Simulation summary

Crystal, Space group, Method, Average distance from the Au site to its 2 nearest neighbors [angstrom]
Cs4CuAuAs2, C2/m, DFT (r2SCAN), 2.505